DFT results

Formula; Symmetry; System; Functional; Remark; Highest optical phonon frequency at Γ [cm^-1]
chalcopyrite lithium indium telluride; I-42d; (001) in-plane biaxial strain of +4.5%; SevenNet-l3i5 (machine-learned potential); without LO-TO splitting; 270
scandium aluminate; R3c; -; SevenNet-l3i5 (machine-learned potential); without LO-TO splitting; 683